First-principles data

[r²SCAN] YPt6O8 [Pm-3]: volume = 12.6 Å³ per atom
[r²SCAN] Ce3Si6N11 [P4bm]: volume = 12.5 Å³ per atom
[HSE] LiLaAlPN4 [I-4]: volume = 11.6 Å³ per atom
[r²SCAN+rVV10] Ca3GeSe3S [Pmn21, No. 31]: volume = 24.4 Å³ per atom
[HSE] Bi2O2Te [P-3m1]: volume = 20.9 Å³ per atom
[r²SCAN+rVV10] Sn3I4Br2 [Fddd, No. 70]: volume = 39.0 Å³ per atom
[r²SCAN] La3Pd4Se [P4/mmm]: volume = 23.7 Å³ per atom
[r²SCAN] HfRe2 [P63/mmc]: volume = 17.1 Å³ per atom
[r²SCAN] Hf8C3N5 [Im-3m, No. 229], no spin: volume = 11.9 Å³ per atom
[r²SCAN+U+rVV10] NiVTcO7 [P213]: volume = 15.4 Å³ per atom
[r²SCAN+rVV10] Na2Sn3B3N3Se4 [P321]: volume = 19.8 Å³ per atom
[HSE06+D3] InBiF8 [P21/c, No. 14]: volume = 14.8 Å³ per atom
[r²SCAN] Na3Ta8N12 [P-31m]: volume = 11.4 Å³ per atom
[HSE] Zn15Hf16RuO48 [P1]: volume = 11.7 Å³ per atom
[r²SCAN+rVV10] Bi3Nd2Ba2 [R-3m, No. 166]: volume = 42.6 Å³ per atom
[r²SCAN] Sr12O11 [P2/m, No. 10]: volume = 18.2 Å³ per atom